Calculated properties

With DFT-PBE, we obtain for Zn3SSe2 in #44 a length of lattice vector a of 3.988 Å, a lattice parameter b of 11.97 Å, a unit-cell parameter c of 5.634 Å, a volumetric mass density of 4.769 g/cm3 and a mean nearest-neighbor separation of 2.402 Å. Calculations on ZrPdSn in F-43m (+1.5% biaxial strain in the (111) plane, other dimensions held) with DFT-HSE06 yield a calculated band gap Eg of 0.55 eV.